HfMoN2 (space group P312), Nb substituting for Mo (site 1 of 3), 1 in 9 by r2SCAN-L -> electronic density of states near the Fermi level (within about 0.4 eV) 0.324 states/eV per atom
MgGaSnN3 (space group No. 9), neutral Sn-site vacancy (V_Sn), 36 atoms/cell by PBEsol -> net spin magnetic moment per cell 3.942 μB, highest spin moment of any atom 0.759 μB
pyroxene-type BiGaO3 (0 0 1) surface, 19.8-Å-thick slab by r²SCAN -> ionisation energy 4.86 eV
MgPd2Ga (space group Fm-3m), Al substituting for Mg, 1 in 8 by optPBE-vdW -> electronic density of states near the Fermi level (within about 0.4 eV) 0.394 states/eV per atom
HfTiCu (space group I4mm), (110) surface, 6.4 Å film by r2SCAN+D3(BJ)+SOC -> electronic density of states near the Fermi level (within about 0.2 eV) 1.339 states/eV per atom
Fr5Br4I (1 0 0) surface (space group No. 71), 5.2-Å-thick slab by HSEsol -> calculated smallest valence-to-conduction band gap at the same k-point 4.415 eV
MgMnP (space group P4/nmm), (100) surface, 7.4 Å film by HSE06 -> electronic density of states near the Fermi level (within about 0.2 eV) 0.142 states/eV per atom, spin polarisation of the electronic states near the Fermi level -28.76 %, highest spin moment of any atom 3.858 μB
Ge6SiC (space group Cm), (010) surface, 9.4 Å film by HISS -> calculated E_gap 0.53 eV